Computed values

The O-vacancy pair (O_i–V_Nb) in niobium disilicide (NbSi2) (P6_222, No. 180) was studied in RPBE + defect scattering theory (remark: not checked against measurements; another form has nearly the same energy), where its direction-averaged residual resistivity per atomic percent in the dilute limit equals 70.1 μΩ cm per at.%.
N at a vacancy of Pt near Pt on Si's site in PtSi (Pnma) was studied in PBEsol + defect scattering theory (remark: not checked against measurements; the crystal distorts easily, so it may depend on the cell; may depend on the cell's size), where its direction-averaged residual resistivity per atomic percent in the dilute limit equals 59.6 μΩ cm per at.%, its specific residual resistivity along the a axis (dilute limit) equals 55.0 μΩ cm per at.%, its dilute-limit defect resistivity per at.% for current along b equals 55.7 μΩ cm per at.% and its specific residual resistivity along the c axis (dilute limit) equals 68.1 μΩ cm per at.%.
Within r²SCAN + defect scattering theory, an O interstitial (O_i) in titanium disilicide (TiSi2) (Cmcm, No. 63) (remark: not checked against measurements) is found to have a direction-averaged residual resistivity per atomic percent in the dilute limit of 32.0 μΩ cm per at.%, a dilute-limit defect resistivity per at.% for current along b of 53.1 μΩ cm per at.% and a specific residual resistivity along the c axis (dilute limit) of 23.7 μΩ cm per at.%.
One excess Cl atom in palladium monosilicide (PdSi) (Pnma, No. 62) (having taken the site of one Si, which it pushed off) was studied in RPBE + defect scattering theory (remark: not checked against measurements; less reliable, as a host atom has left its site), where its direction-averaged residual resistivity per atomic percent in the dilute limit equals 52.4 μΩ cm per at.%.
The O-vacancy pair (O_i–V_Al) in Al2Ti (Cmmm, No. 65) (vacancy on the 2d Al site, with the a axis shorter than b) was studied in PBEsol + defect scattering theory (remark: not checked against measurements), where its direction-averaged residual resistivity per atomic percent in the dilute limit equals 37.4 μΩ cm per at.%.
Within PBEsol + defect scattering theory, the N-vacancy pair (N_i–V_Sc) in scandium trialuminide (Al3Sc) (Pm-3m, No. 221) (remark: not checked against measurements) is found to have a dilute-limit defect resistivity per at.% of 24.0 μΩ cm per at.%.
The N-vacancy pair (N_i–V_Al) in AlPt (P2_13, No. 198) was studied in PBEsol + defect scattering theory (remark: not checked against measurements; only the initial slope, as a whole at.% may add far less; spin-orbit coupling would change it; only metastable, as the same atoms are lower as a pair; another form has nearly the same energy), where its dilute-limit defect resistivity per at.% equals 120 μΩ cm per at.%.